Calculated properties

Calculations on CdMnSe2 (space group P-6m2) ((2,2) superlattice) with r²SCAN (remark: not the ground state) yield a net spin moment of 1.25 μB/atom.